Simulation summary

Calculations on an O vacancy with added H near the interface of amorphous Al2O3 on SnO(001) (2.7 Å into the SnO from interface 1) with TASK (remark: one site in one model; one charge is only metastable; the passivant doesn't stay bonded at the defect; includes a wider rearrangement of the stack; an unsure charge correction; its depth differs with its charge; the same calculation in HSE06 missed its lab check) yield a transition level above valence band of SnO (+3/+2) of 0.82 eV, a transition level above valence band of SnO (+3/+1) of 0.74 eV and a transition level above valence band of SnO (+1/-1) of 1.47 eV.